DFT results

According to DFT-HSE06, a Zn<sub>Si</sub> center in monoclinic trivanadium silicide [C2, no. 5] (substituted fraction x = 1/8) (remark: doubtful: the cells may differ in a second way, such as a distortion that only some of them made, so their differences needn't come from the stated change) has a substitutional energy of 2.69 eV.

According to TM, Sb substituting for Pb (site 2 of 2) in PbO [P63mc] (1 in 16) (remark: doubtful: it includes the strain energy of another functional's geometry) has a substitutional energy of 0.28 eV.

At the DFT-HSE06 level, a Pb<sub>Si</sub> center in tetragonal niobium copper silicide (Nb<sub>5</sub>Cu<sub>4</sub>Si<sub>4</sub>) [I4/m, no. 87] (substituted fraction x = 1/12) shows a substitutional energy of 3.28 eV.

According to MACE-MPA-0 (machine-learned potential), a Se<sub>O</sub> center in trigonal titanium oxide (Ti<sub>6</sub>O) [P-31c, no. 163] (substituted fraction x = 1/6) has a substitutional energy of 5.48 eV.